| Crystal | Symmetry | Method | Result |
|---|---|---|---|
| CdBaH4 | No. 14 | r²SCAN | calculated least direct gap 1.35 eV |
| sulvanite-type copper tantalum telluride | - | r2SCAN with spin-orbit coupling | split-off energy of the valence edge in r2SCAN 0.255 eV; spin splitting at the valence edge in r2SCAN 1 meV; spin splitting at the conduction edge in r2SCAN 47 meV; Rashba coefficient of the conduction edge in r2SCAN 0.48 eV Å; share of the conduction edge's spins on one axis in r2SCAN 50 % |
| Tl4SmLi3 | No. 63 | r²SCAN | formation energy -0.31 eV per atom |
| FeCuCa2O4 | No. 74 | r2SCAN+rVV10 | calculated band gap 0.79 eV |
| OsMnAs | No. 189 | r²SCAN | formation energy -0.09 eV per atom |
| PtTeS | P63/mmc | HSE | calculated band gap 0.76 eV |
| IrSbI | No. 14 | HSE | calculated band gap 0.00 eV |
| RuIr2B2 | P-6m2 | r²SCAN | volume 11.4 Å³ per atom |
| InBa2I3F2 | No. 139 | r²SCAN | magnetic moment 0.00 μB per atom |
| Fe2PO4F3 | No. 4 | GGA-PBE | largest atomic moment 3.58 μB; magnetisation 0.00 T; lead of parallel spins over the best other order -106 meV per magnetic atom |
| Li3MnBi2 | I-42d | r2SCAN+rVV10 | density 5.75 g/cm³; energy above competing phases 85 meV/atom; cohesive energy 2.60 eV/atom; states at Fermi level 0.23 per eV per atom |
| RbDyO2 | R-3m | GGA-PBE | density 6.64 g/cm³; energy above competing phases -79 meV/atom |